Within r2SCAN+rVV10, RbKMoSe₄ in P2₁/m is found to have an absolute value of the nuclear quadrupole coupling constant of potassium of 1.69 MHz, a highest nuclear quadrupole resonance frequency of potassium of 0.913 MHz, a principal EFG component V_zz at the Mo site of 1.53 ×10²¹ V/m², an asymmetry parameter of the electric field gradient at Mo of 0.71, an absolute value of the nuclear quadrupole coupling constant of molybdenum of 0.812 MHz and a highest nuclear quadrupole resonance frequency of molybdenum of 0.225 MHz.
Within DFT-r2SCAN, Sr₂ZnPtO₆ in C2/m is found to have an absolute value of the nuclear quadrupole coupling constant of zinc of 2.11 MHz and a highest nuclear quadrupole resonance frequency of zinc of 0.572 MHz.
RbLaP₄O₁₂ in P2₁ was studied in DFT-r2SCAN, where its absolute value of the nuclear quadrupole coupling constant of lanthanum equals 26.7 MHz and its highest nuclear quadrupole resonance frequency of lanthanum equals 5.63 MHz.
CaTi₂O₄ in Cmcm was studied in r2SCAN+U, where its absolute value of the nuclear quadrupole coupling constant of titanium equals 7.54 MHz and its highest nuclear quadrupole resonance frequency of titanium equals 1.61 MHz.